DFT (PBEsol) predicts that FrAuSe (space group Cmcm, #63) has an energy of formation of -0.66 eV/atom.
MS-PBEl gives VW4Si3 (space group I4/mcm) (remark: doubtful: it includes the strain energy of another functional's geometry) an energy of formation of -0.25 eV/atom.
PET-OMAD-S (machine-learned potential) gives Hf2Zr2NbN5 (space group Imm2, #44) an energy of formation of -1.80 eV/atom.
hybrid DFT (HSE06) gives corundum-type In2O3 (space group R-3c) an energy of formation of -1.61 eV/atom. Experiment gives it a formation enthalpy of -925.92 kJ/mol, or -1.9193 eV/atom (α, 298 K).
DFT (r2SCAN) predicts that ZrAu2Al (space group Fm-3m, #225) has an energy of formation of -0.58 eV/atom.
MACE-MPA-0 (machine-learned potential) gives KLaZr2O6 (space group I-42m, #121) an energy of formation of -3.29 eV/atom.
DFT (r2SCAN) gives PtNi3Ge4 (space group Pm, #6) an energy of formation of -0.31 eV/atom.
DFT (r2SCAN) gives Sn3Si3N8 (space group Imm2, #44) (remark: doubtful: two programs disagree under PBEsol) an energy of formation of -0.29 eV/atom.
MACE-MPA-0 (machine-learned potential) gives Pt3Ag2 (space group I4/mmm, #139) an energy of formation of 0.00 eV/atom.
DFT (r2SCAN) gives SrCaPt2Al6 (space group Amm2, #38) an energy of formation of -0.74 eV/atom.
SevenNet-0 (machine-learned potential) predicts that NaO2Cl (space group C2/c, #15) has an energy of formation of -0.72 eV/atom. In the lab, it shows a formation enthalpy of -72.65 kcal/mol (298 K).
hybrid DFT (HSE06) gives Pd14BiPbAs4 (space group Cmmm, #65) (remark: doubtful: it includes the strain energy of another functional's geometry) an energy of formation of -0.52 eV/atom.
DFT (r2SCAN) predicts that Pd2AuZn6 (space group P-62m) has an energy of formation of -0.29 eV/atom.
DFT-LDA predicts that TiSn3S3Se5 (space group Pm, #6) (remark: doubtful: it includes the strain energy of another functional's geometry) has an energy of formation of -0.56 eV/atom.
DFT (PBEsol) gives MgLaPd2Zn (space group I-4m2, #119) an energy of formation of -0.63 eV/atom.
DFT (PBEsol) predicts that Pt2SnBi (space group Pmmn, #59) has an energy of formation of -0.43 eV/atom.